Calculated properties

compound, symmetry, functional, result
TlY₃O₆, "R3̄, no. 148", r2SCAN, bulk modulus 144 GPa
trirutile-type Li2MoF6, P42/mnm, HSE06, "highest vibration at Γ, without the longitudinal shift, in HSE06 639 cm⁻¹"